Compound, Symmetry, System, Theory, Remark, Result
4H-SiC, -, "vanadium at the Si position, substitutional site 2a, coordination number 4 with C ligands, mean bond length at the site 1.88 Å", r2SCAN, -, Bader charge of the V atom (defect charge +1) 1.72 e; Bader charge of the V atom (defect charge 0) 1.63 e; Bader charge of the V atom (defect charge -1) 1.49 e
anatase TiO2, I41/amd, vanadium at the Ti position, r2SCAN, -, Bader charge of the V atom (defect charge +1) 2.41 e; Bader charge of the V atom (defect charge 0) 2.26 e; Bader charge of the V atom (defect charge -1) 2.03 e
tetragonal ZrO2, -, vanadium at the Zr position, r2SCAN, this charge state isn't settled, Bader charge of the V atom (defect charge -3) 1.55 e
α-GeTe, -, vanadium at the Ge position, r2SCAN+rVV10, -, Bader charge of the V atom (defect charge 0) 1.06 e
zinc-blende InAs, F-43m, "vanadium (V, which isn't a vacancy) on In's site", r2SCAN+rVV10, -, Bader charge of the V atom (defect charge 0) 1.24 e
m-HfO2, -, vanadium at the Hf position, r2SCAN, -, Bader charge of the V atom (defect charge +1) 2.34 e; Bader charge of the V atom (defect charge 0) 2.18 e; Bader charge of the V atom (defect charge -1) 1.95 e; Bader charge of the V atom (defect charge -2) 1.56 e
C, Fd-3m, "vanadium (V, which isn't a vacancy) on C's site", r2SCAN, -, Bader charge of the V atom (defect charge +1) 1.50 e; Bader charge of the V atom (defect charge 0) 1.43 e; Bader charge of the V atom (defect charge -1) 1.25 e